DFT results

formula & case & theory & remark & initial-state Ga 1s binding-energy shift (relative to its element's mean in the defect-free film) [eV] & initial-state Ga 1s binding-energy shift (relative to the same atom without the defect) [eV] \\
\hline
reduced-density amorphous InGaZnO4 (ρ = 5.53 g cm⁻³) & Ga atom (with a share of the trapped electrons; neighbours O at 1.87, 1.88 and 1.92 Å; nearest metal Ga at 2.40 Å; 4.55 Å from the defect) at an O vacancy holding one H (charge -1; as H on metal; the missing O was bonded to 1 In and 2 Ga; nearest metals Ga at 1.6 Å, In at 2.1 Å, Ga at 2.5 Å, Zn at 3.4 Å and In at 3.5 Å) & r2SCAN & not checked against measurements; a learned potential made the glass; metals trap two of the electrons, and in HSE06 such forms are almost never as stable as charge +1; includes a lasting rearrangement of the glass; without the cell's charged background, about 0.2 eV higher per unit of positive charge; with the core hole its sign may differ & 0.09 & -0.13 \\